Calculated properties

[DFT-r2SCAN] CuInS2 [Pna21], (010) surface, ending in S over CuIn: shift of the outer S atoms toward the vacuum, relative to the slab midplane = -0.01 Å
[DFT-HSE06] ZnCd₃Te₄ [I4̄2m, #121], In_Cd center, site 4d at 0 0.5 0.25: (0/+) defect level above the top of the valence band = 1.70 eV, (0/+) defect level below the bottom of the conduction band = 0.01 eV
[DFT-r2SCAN] Co₂₀Mn₃B₆ [Fm3̄m, #225], (100)-oriented surface, terminated by a half-occupied layer of Mn over B: surface energy per unit area = 2.63 J/m²
[DFT-r2SCAN] marcasite lithium superoxide [Pnnm, #58], (010)-oriented surface, terminated by O over Li: surface energy per unit area = 0.53 J/m²
[DFT-r2SCAN] GaNi₃ [Pm3̄m, #221], (100)-oriented surface, terminated by 2 Ni over NiGa: workfunction = 4.79 eV
[DFT-r2SCAN] PtScSi [Pnma, #62], (100)-oriented surface, terminated by a half-occupied layer of Sc over PtSi: shift of the outer Sc atoms toward the vacuum, relative to the slab midplane = -0.35 Å
[DFT-HSE06] CsCN₇ (cesium 5-azidotetrazolate) [P2₁2₁2₁, #19], (111)-oriented surface, terminated by N (out of CsN₂) over N (out of CN₂), N, a half-occupied layer of N, N, a half-occupied layer of N and N, from the bulk band edges: CBM depth below vacuum = 2.14 eV
[PBE0] monoclinic HfO2 [P21/c], vacancy of Hf next to interstitial H (remark: the host may rearrange around v_Hf–H_i(-5); v_Hf–H_i(-5) may not be converged; v_Hf(-4) may not be converged): binding energy Eb for V_Hf′′′′ + Hᵢ′ → (V_Hf–Hᵢ)′′′′′ (positive if bound) = 0.05 eV